According to PBEsol ΔSCF on r2SCAN+rVV10 geometries, a C atom (in C2H5S; bonded to 2 H, C and S) of reacted EtSH (split into C2H5S (on Y) and H (on O)) on clean bixbyite Y₂O₃(111) surface (surface coverage 0.52 nm⁻²) (remark: its lab check passed, but had no case like this; other products may be lower) has a core-level C 1s binding energy (from the vacuum level of the adsorbate-free surface, calibrated to one measured line) of 290.18 eV.
According to rev-vdW-DF2, SiHCl₃* dissociation into SiHCl₂* and Cl* on Si-terminated Mo₃Si(110) with 5.9 preadsorbed I atoms per nm² (lateral cell area: 1.35 nm²) (remark: this method missed its lab check on clean surfaces' barriers; the layer rearranges into a higher form than its reference, and a lower one may exist; only an estimate, as no saddle converged) has an activation barrier from the adsorbed reactant of 1.93 eV and an energy of the transition state relative to the gas-phase reactant of 1.63 eV.